## ZrO₂ in the tetragonal P42/nmc structure with Tb replacing 12.5% of the cations, charge-balanced by vacancies on 3.12% of the O sites, cell and ions relaxed to zero stress, single Zr₂₈Tb₄O₆₂ SQS cell
r2SCAN+rVV10 results
⟨Z*⟩ of Tb: 4.04 e
⟨Z*⟩ of Zr: 5.39 e
⟨Z*⟩ of O: -2.70 e